DFT results

Within PET-MAD-S 1.6 (machine-learned potential), Zn$_2$TeSe [P$\bar{4}$m2, No. 115] is found to have a mixing enthalpy with respect to F$\bar{4}$3m ZnTe and F$\bar{4}$3m ZnSe of 21.81 meV atom⁻¹.